Computed values

Calculations on LaYTe2 [R3m] with r²SCAN+rVV10 yield a resistivity times mean free path along worst axis of 58.6 ×10⁻¹⁶ Ω m². Calculations on MnFe₂F₈ [I4̄2m] with r²SCAN+U yield a mean Bader charge (Mn) of 1.72 e, a mean Bader charge (Fe) of 2.15 e and a mean Bader charge (F) of -0.75 e. With r2SCAN, we obtain for CrMnIrGa [F4̄3m] a site moments (Cr) of -2.86 μB, a site moments (Mn) of 3.70 μB, a site moments (Ir) of 0.26 μB and a site moments (Ga) of 0.03 μB. Calculations on Rb₃LaU₂Se₆ [C2/m] with r²SCAN+rVV10 yield a volume of 32.6 Å³ per atom. Calculations on K₃SnBr₆ [R3̄] with r²SCAN+rVV10 yield a volume of 37.0 Å³ per atom. With r2SCAN, we obtain for LiLaNiSn [F4̄3m] a mean Bader charge (Li) of 0.84 e, a mean Bader charge (La) of 1.15 e, a mean Bader charge (Ni) of -0.83 e and a mean Bader charge (Sn) of -1.17 e. Calculations on BiAmO₃ [C2/m] with r2SCAN yield an energy of formation of -2.25 eV per atom. With r2SCAN, we obtain for Sr₃Ag₃Au₂ [Cmcm] a mean Bader charge (Sr) of 1.38 e, a mean Bader charge (Ag) of -0.67 e and a mean Bader charge (Au) of -1.06 e.